First-principles data

CaYPt in C2/m, #12
functional: DFT (r2SCAN)
nearest-neighbour Y–Pt distance: 2.85 Å
nearest-neighbour Ca–Pt distance: 2.92 Å

Ni$_{4}$AlSi$_{3}$ in R3, #146
functional: DFT (r2SCAN)
nearest-neighbour Ni–Si distance: 2.31 Å
nearest-neighbour Ni–Al distance: 2.43 Å

VMo$_{3}$ in Immm, #71
functional: DFT (r2SCAN)
smallest molybdenum–molybdenum separation d$_{min}$: 2.69 Å
nearest-neighbour V–Mo distance: 2.69 Å

SnSeS in Pmn21
functional: r²SCAN+rVV10
nearest-neighbour Sn–S distance: 2.59 Å
nearest-neighbour Sn–Se distance: 2.69 Å

RbInUCl$_{6}$ in P$\bar{3}$1c, #163
functional: r²SCAN+U
nearest-neighbour U–Cl distance: 2.64 Å
nearest-neighbour In–Cl distance: 3.17 Å
nearest-neighbour Rb–Cl distance: 3.33 Å

FeTaSe$_{3}$ in P2$_{1}$/m, #11
functional: r²SCAN+rVV10
nearest-neighbour Fe–Se distance: 2.36 Å
nearest-neighbour Ta–Se distance: 2.57 Å

RbK2DyV2O8 in #164
functional: DFT (r2SCAN)
nearest-neighbour V–O distance: 1.65 Å
nearest-neighbour Dy–O distance: 2.24 Å
nearest-neighbour K–O distance: 2.59 Å
nearest-neighbour Rb–O distance: 3.07 Å

K$_{3}$GdI$_{6}$ in C2, #5
functional: r²SCAN+rVV10
nearest-neighbour Gd–I distance: 3.07 Å
nearest-neighbour K–I distance: 3.44 Å

AuSe in C2/c, #15
functional: DFT (r2SCAN)
nearest-neighbour Au–Se distance: 2.49 Å

LaGaGe in I4$_{1}$md, #109
functional: DFT (r2SCAN)
nearest-neighbour Ga–Ge distance: 2.43 Å
nearest-neighbour La–Ge distance: 3.25 Å

RbNpMoO6 in C2/m
functional: DFT (r2SCAN)
nearest-neighbour Mo–O distance: 1.89 Å
nearest-neighbour Np–O distance: 1.94 Å
nearest-neighbour Rb–O distance: 3.17 Å

ScCoIrB$_{2}$ in I$\bar{4}$m2, #119
functional: DFT (r2SCAN)
smallest boron–boron separation d$_{min}$: 2.01 Å
nearest-neighbour Co–B distance: 2.14 Å
nearest-neighbour Ir–B distance: 2.14 Å
nearest-neighbour Sc–B distance: 2.75 Å

LiSc$_{2}$Cl$_{6}$ in R3, #146
functional: DFT (r2SCAN)
nearest-neighbour Sc–Cl distance: 2.52 Å
nearest-neighbour Li–Cl distance: 2.57 Å

CsRbSnSe$_{2}$S in C2/m, #12
functional: r²SCAN+rVV10
nearest-neighbour Sn–Se distance: 2.46 Å
nearest-neighbour Sn–S distance: 2.49 Å
nearest-neighbour Rb–Se distance: 3.33 Å
nearest-neighbour Cs–Se distance: 3.61 Å

RbKTi4(PO4)6 in R-3
functional: DFT (r2SCAN)
nearest-neighbour P–O distance: 1.53 Å
nearest-neighbour Ti–O distance: 1.93 Å
nearest-neighbour K–O distance: 2.75 Å
nearest-neighbour Rb–O distance: 2.87 Å

Fr$_{2}$NaTbI$_{6}$ in Fm$\bar{3}$m, #225
functional: r²SCAN+rVV10
nearest-neighbour Tb–I distance: 3.00 Å
nearest-neighbour Na–I distance: 3.07 Å
nearest-neighbour Fr–I distance: 4.29 Å